Calculated properties

Compound	Space group	System	Method	Remark	Result
silicon	-	(Zn(Si) + Cᵢ) complex	HSE06	Zn_Si–C_i can rearrange into a lower defect	total spin moment for q = -1 1 Bohr magnetons; total spin moment for q = -2 0 Bohr magnetons
Ag₂Yb(110) slab	I4/mmm, tetragonal	top layer Ag2Yb, then Ag2Yb	r2SCAN	-	surface energy γ 0.8 J m-2
GeVTe₆(100) slab	C2/m, monoclinic	top layer 2 Te, then 2 Te and Te	r2SCAN+rVV10	-	mean in-plane tensile surface stress 0.0 N/m
MoMgCa₂O₆(001) slab	P2₁/c, monoclinic	top layer Ca₂O₂, then 2 O, from the bulk band edges	r2SCAN	-	E_vac − E_CBM 2.4 eV